Computed values

Compound & Symmetry & Functional & Average distance from Hf to its 4 nearest neighbors [angstrom] \\
\hline
monoclinic GeHf₅N₈ & Pm & DFT (PBE) & 2.069 \\